{"compound": "C dangling bond on a top-layer C_Si antisite back-bonded to three C atoms near the polar-face SiO2/4H-SiC interface (model 4)", "system": "0.9 Å into the 4H-SiC from interface 1, the Si face, (0001), of 4H-SiC against SiO2, total charge 0, reaction: C-H → bare C + H in a nearby bond", "method": "HSE06 + transition-state theory with a kT/h prefactor", "remark": "one path at one site in one model; this method missed its lab check", "base-10 logarithm of the zero-point-corrected forward rate in s⁻¹ at 125 °C": -44.7, "base-10 logarithm of the zero-point-corrected forward rate in s⁻¹ at 400 °C": -20.9}
{"compound": "gaseous WF(OH)⁻", "system": "anion of: fluoro(hydroxo)tungsten", "method": "ωB97M-V//ωB97X-D3(BJ)", "ground state multiplicity M": 4}
{"compound": "gaseous GeCp(OH)⁺", "system": "doublet, rearranged, cation of: (cyclopentadienyl)(hydroxo)germanium", "method": "ωB97X-D3(BJ)", "zero-point energy [eV]": 2.602}
{"compound": "polar Pca2₁ phase of Hf0.5Zr0.5O2 with 6.25 cat.% La and compensating vacancies on 1.56% of O sites", "system": "(001) film, -1% biaxial strain, one Hf15Zr15La2O63 SQS", "method": "r²SCAN+rVV10", "remark": "not checked against measurements", "unit-cell parameter a [angstrom]": 5.228, "cell parameter b [angstrom]": 5.015, "cell length c [angstrom]": 5.143}
{"compound": "Mo(CH2CHCHCH2)(CH2CHCCH2)* → Mo(CH2CHCHCH2)* + CH2CHCCH2* on Mo(110)", "method": "harmonic transition-state theory on RPBE//rev-vdW-DF2", "remark": "the barrier may be far too high, as the path may not begin at the reactant's lowest pose", "log10 of the rate constant of the forward reaction in s⁻¹ at 200 °C": 6.4, "log10 of the rate constant of the forward reaction in s⁻¹ at 300 °C": 7.8, "log10 of the rate constant of the forward reaction in s⁻¹ at 400 °C": 8.8, "log10 of the backward rate constant in site⁻¹ s⁻¹ at 300 °C and unit coverages": 3.4}
{"compound": "amorphous Al2O3 with 7.2 OH per nm²", "system": "CF3C2H4SH adsorbed, 1.11 nm² cell", "method": "transition-state theory on ωB97M-V//r²SCAN+rVV10", "remark": "not checked against measurements; one patch of a glass that a learned potential made; the slab has a lower form", "Arrhenius activation energy of molecular desorption at 250 °C [eV]": 0.89, "lg(k_des/s⁻¹), molecular desorption, T = 150 °C": 7.4, "lg(k_des/s⁻¹), molecular desorption, T = 250 °C": 9.4, "lg(k_des/s⁻¹), molecular desorption, T = 350 °C": 10.8, "lg(k_des/s⁻¹), molecular desorption, T = 450 °C": 11.7}
{"compound": "bare W(110)", "system": "MoCl5 adsorbed on a full inhibitor layer of pyrrole (bound by pyrrole → C4H4N* + ½ H2; 4.7 per nm²), 1.48 nm² cell, gas at 10 Pa", "method": "transition-state theory on rev-vdW-DF2//r²SCAN+rVV10", "remark": "not checked against measurements; each molecule is taken to wait as the bound ion; the adsorbed precursor is ionized, so this holds only at about one per cell; with estimated vibrations", "log10(equilibrium coverage) of the molecularly adsorbed species at 400 °C, as a fraction of sites and with reactions neglected": -0.1}
{"compound": "methylated amorphous SiO2 (a model of SiOCH), with 2.8 Si-CH3 and 1.4 OH per nm²", "system": "bis(cyclopentadienyl)dihydridomolybdenum adsorbed, 1.45 nm² cell", "method": "transition-state theory on HSE06-D3(BJ)//r²SCAN+rVV10", "remark": "not checked against measurements; one patch of a glass that a learned potential made; the slab may have a lower form", "Arrhenius activation energy of molecular desorption at 250 °C [eV]": 0.89, "lg(k_des/s⁻¹), molecular desorption, T = 150 °C": 6.6, "lg(k_des/s⁻¹), molecular desorption, T = 250 °C": 8.6, "lg(k_des/s⁻¹), molecular desorption, T = 350 °C": 10.0, "lg(k_des/s⁻¹), molecular desorption, T = 450 °C": 10.9}
{"compound": "amorphous In-Ga-Zn-O (In:Ga:Zn = 2:1:3)", "system": "O atom (bonded to 2 In and 2 Zn; 3.69 Å from the defect) at interstitial H (charge -1; as a hydroxyl; nearest metals Zn at 2.4 Å, Zn at 2.6 Å, In at 2.7 Å, In at 2.7 Å and Zn at 2.8 Å)", "method": "HSE06 on r²SCAN geometries", "remark": "such values missed their lab check; a learned potential made the glass; it may ionize in a larger cell; metals trap two of the electrons, and in HSE06 such forms are almost never as stable as charge +1; includes a lasting rearrangement of the glass", "¹⁷O quadrupolar coupling constant C_Q [MHz]": 3.50}
{"compound": "gaseous SbH2(nPr)", "method": "PBE0-D3(BJ)", "d_Sb-H (central atom-ligand bond) [angstrom]": 1.713, "d_Sb-C (central atom-ligand bond) [angstrom]": 2.167, "IAO atomic charge at the Sb center [e]": 0.40, "net atomic charge of the central antimony atom by Bader partitioning [e]": 0.98}
{"compound": "SiI3CH3/HfSi(210) (Si termination, lattice parameters b < c < a)", "method": "rev-vdW-DF2", "remark": "an adsorbate has partly split; some starts fell apart, so it may be short-lived", "ΔE_ZPE upon adsorption [eV]": -0.01, "total net Bader charge summed over the adsorbate atoms [e]": -0.88, "work function change upon adsorption at one adsorbate per 1.07 nm² [eV]": -0.22, "highest harmonic vibrational frequency of the adsorbate [cm^-1]": 3046}
{"compound": "Si", "space_group": "Fd-3m, #227", "system": "B interstitial at the 90° Shockley partial dislocation, Burgers vector 1/6⟨112⟩, line along ⟨110⟩, glide plane (111), core structure: glide set, with the single-period reconstruction, one defect per 15.4 Å of line", "method": "dielectric-dependent r²SCAN hybrid on r²SCAN geometries", "remark": "the same calculation in r2SCAN missed its lab check", "binding energy to the dislocation (positive = attractive) for a mid-gap Fermi level, charge state 0 at the core and +1 in the bulk [eV]": 2.20}
{"compound": "reaction BFBr2(g) + e⁻ → BFBr(g) + Br⁻(g)", "method": "CCSD(T)//ωB97X-D3(BJ)", "remark": "not checked against measurements", "thermochemical threshold at 0 K [eV]": 1.01}
{"compound": "bilayer of MoSSe (Se-Mo-S from the bottom) on MoSSe (S-Mo-Se from the bottom) sliding from AbA BaB to AbA CbC stacking", "system": "anion positions in capital letters, lowest atomic plane first", "method": "r²SCAN+rVV10", "remark": "not checked against measurements", "maximum interlayer shear stress for sliding out of AbA BaB stacking [MPa]": 595}
{"compound": "gas-phase reaction ZnEt2(NHMe2) → ZnEt2 + HNMe2", "method": "a collision-limit estimate on PBE0-D3(BJ)", "remark": "not checked against measurements; at the collision or kT/h limit", "common logarithm of an upper bound on the high-pressure-limit rate constant in s⁻¹ at 200 °C": 13.0}
{"compound": "gas-phase reaction GeH3(OMe) → GeH2(OMe) + H", "method": "a collision-limit estimate on CCSD(T)//PBE0-D3(BJ)", "remark": "not checked against measurements", "common logarithm of an upper bound on the high-pressure-limit rate constant in s⁻¹ at 200 °C": -21.8, "common logarithm of an upper bound on the high-pressure-limit rate constant in s⁻¹ at 300 °C": -15.0, "common logarithm of an upper bound on the high-pressure-limit rate constant in s⁻¹ at 400 °C": -10.2}
{"compound": "Zn on Mo's site in free-standing monolayer 2H-MoTe2", "method": "r²SCAN+rVV10", "remark": "not checked against measurements", "uncharged-defect formation energy (μ_Zn from hcp Zn, μ_Mo from bcc Mo) [eV]": 3.18}
{"compound": "gas-phase dissociative electron attachment e⁻ + SiMeF2 → SiF2⁻ + CH3", "method": "B2GP-PLYP-D3(BJ)//ωB97X-D3(BJ)", "remark": "not checked against measurements", "thermochemical threshold at 0 K [eV]": 1.52}
{"compound": "In2O3 (amorphous)", "system": "In atom (bonded to 5 O; 2.37 Å from the defect) at an O vacancy holding one H (charge +1; as H on metal; the missing O was bonded to 3 In; nearest metals In at 1.6 Å, In at 2.2 Å, In at 2.4 Å, In at 3.1 Å and In at 3.8 Å)", "method": "r²SCAN", "remark": "such values missed their lab check, which had only other elements; a learned potential made the glass; includes a lasting rearrangement of the glass", "¹¹⁵In quadrupolar coupling constant C_Q [MHz]": 144, "asymmetry ηQ of the quadrupole coupling tensor": 0.84}
{"compound": "an O vacancy near the interface of orthorhombic Hf0.5Zr0.5O2(100) on amorphous SiO2", "system": "1.8 Å into the amorphous SiO2 from interface 1, total charge 0, reaction: Si-Si + H2O → Si-OH + H-Si", "method": "HISS", "remark": "one path at one site in one model; not checked against measurements", "barrier for the forward reaction [eV]": 2.31, "reverse barrier [eV]": 2.06, "energy of reaction (final minus initial state) [eV]": 0.25}
{"compound": "Cu_4 on clean rutile TiO2(110)", "system": "most stable structure located, not reacted with the substrate", "method": "r²SCAN+rVV10", "remark": "this method missed its lab check; depends on the slab's thickness", "binding energy per atom relative to isolated adatoms (positive = bound) [eV]": 0.58, "dissociation energy for loss of one atom as an isolated adatom [eV]": 0.75, "formation energy per atom relative to the bulk metal [eV]": 1.45, "per-atom atomisation energy of the adsorbed cluster into gas-phase atoms, leaving the clean slab [eV]": 2.69, "reaction energy for dissociation into adsorbed fragments of 2 and 2 atoms [eV]": 0.49}
{"compound": "ZnO", "system": "nitrogen incorporated on the oxygen sublattice, q = -1, without phonon-carrier scattering, orientational average", "method": "HSE06 (partly with r²SCAN force constants) + T-matrix and Boltzmann transport", "remark": "the same calculation in r2SCAN missed its lab check on dopants that give free carriers; the defect's scattering is probably a little low", "lattice contribution to the thermal conductivity at 300 K with 1 × 10¹⁷ defects per cm³ [W/(m·K)]": 54.1, "lattice component of the thermal conductivity at 300 K with 1 × 10¹⁸ defects per cm³ [W/(m·K)]": 54.1, "lattice thermal conductivity at 300 K for a defect concentration of 1 × 10¹⁹ cm⁻³ [W/(m·K)]": 53.8, "κL at 300 K with 1 × 10²⁰ defects/cm³ [W/(m·K)]": 51.1, "κph (T = 300 K, n_def = 1 × 10²¹ cm⁻³) [W/(m·K)]": 37.4}
{"compound": "bare amorphous HfO2", "system": "etch step CH3F(g) → CH3 (on 1 O) + F (on 1 Hf) (CH3F breaking its C-F bond), 1.19 nm² cell", "method": "rev-vdW-DF2//r²SCAN+rVV10", "remark": "not checked against measurements; one patch of a glass that a learned potential made", "Ea from the adsorbed state [eV]": 1.02, "transition-state energy relative to the separated reactants [eV]": 0.13, "reverse barrier [eV]": 1.85}
{"compound": "one K atom on free-standing pristine hexagonal bilayer SiO2", "method": "rev-vdW-DF2 on r²SCAN+rVV10 geometries", "remark": "the same calculation in r2SCAN+rVV10 missed its lab check", "binding energy at the most stable site, relative to the free atom (positive = bound) [eV]": 0.72, "penetration transition-state energy vs. free atom [eV]": 0.45}
{"compound": "Σ11 (332)[1-10] symmetric tilt grain boundary in diamond-cubic C", "method": "GGA-PBEsol", "remark": "not checked against measurements; the work of separation may be too high; may not be converged", "work of separation [J/m^2]": 7.45}
{"compound": "surface reaction Al(CH3)3I_ads → Al(CH3)3_ads + I_ads on Al3Sc(111), Al/Sc termination", "method": "harmonic transition-state theory on r²SCAN+rVV10//rev-vdW-DF2", "remark": "the same calculation in rev-vdW-DF2 missed its lab check on barriers", "log10 of the backward rate constant in site⁻¹ s⁻¹ at 300 °C and unit coverages": 8.1}
{"compound": "Si–N bond cleavage in Si(OH)3-N(CH3)2 (a cluster model of SiCN) by HF2⁻ in aqueous solution", "system": "associative pathway, 3 additional explicit waters, etchant concentration 1 mol/L", "method": "PBE0-D3(BJ)/SMD//B3LYP-D4", "remark": "this method missed its lab check", "Gibbs energy change ΔG for forming the prereaction complex from the separated reactants at 25 °C [kJ mol⁻¹]": -13.1, "ΔG of TS1 for Si-F bond formation at 25 °C with respect to the separate reactants [kJ mol⁻¹]": 21.2, "ΔGIM relative to the sum of the isolated reactants (adduct intermediate, T = 25 °C) [kJ mol⁻¹]": -33.4, "relative Gibbs energy of TS2 (Si-N cleavage and H transfer, 25 °C, separated reactants = 0) [kJ mol⁻¹]": -30.0, "product-complex free energy at 25 °C, referenced to the free reactants [kJ mol⁻¹]": -71.6}
{"compound": "BH2N(C(CH3)(NCH3))(CH3)* on Ru(0001)", "method": "rev-vdW-DF2", "length of the longest N-C bond within the adsorbed species [angstrom]": 1.48, "r(C–C) within the adsorbate [angstrom]": 1.51}
{"compound": "rutile TiO2 with 1 Nd for Ti and 1 interstitial H in 8 formula units", "system": "lowest arrangement found, stress-free, space group P1, the ideal rutile cell's axes a ≤ b", "method": "DFT-LDA", "remark": "not checked against measurements; the rutile cell is partly reconstructed", "cell parameter a [angstrom]": 4.634, "unit-cell edge length b [angstrom]": 4.764, "unit-cell dimension c [angstrom]": 3.015, "V/f.u. [Å^3]": 33.18, "greatest deviation of any interaxial angle from 90° [deg]": 4.3}
{"compound": "isolated system of one neutral sodium atom and one neutral platinum atom", "system": "lowest potential curve found, separated-atom asymptote set to zero", "method": "scalar-relativistic MP2", "remark": "not checked against measurements", "potential energy of interaction with the atoms 0.5 Å apart [eV]": 1274.4, "potential energy of interaction with the atoms 0.6 Å apart [eV]": 703.8, "potential energy of interaction with the atoms 0.7 Å apart [eV]": 413.0}
{"compound": "antipolar orthorhombic (Pbca) ZrO2 with Sc on 6.25% of cation sites, compensating vacancies on 1.56% and uncompensated vacancies on 1.56% of O sites", "system": "fully relaxed, single Zr30Sc2O62 SQS", "method": "r²SCAN+rVV10", "remark": "not checked against measurements", "energy above the polar orthorhombic phase (Pca2_1) [meV per formula unit]": -9.2}
{"compound": "amorphous InGaZnO4 of low density (5.24 g/cm³)", "system": "O atom (neighbours Zn at 1.93 Å (which has 3 O), Zn at 1.94 Å (4 O), Zn at 2.01 Å (4 O), In at 2.26 Å (6 O); 3.41 Å from the defect) at an O vacancy holding one H (charge -1; as H on metal; the missing O was bonded to 2 Ga and 1 Zn; nearest metals Ga at 1.8 Å, Ga at 1.9 Å, Zn at 2.4 Å, Zn at 3.1 Å and Zn at 3.3 Å)", "method": "HSE06 on r²SCAN geometries", "remark": "such values missed their lab check; a learned potential made the glass; metals trap two of the electrons, and in HSE06 such forms are almost never as stable as charge +1", "¹⁷O quadrupolar coupling constant C_Q [MHz]": 1.80, "asymmetry ηQ of the quadrupole coupling tensor": 0.63}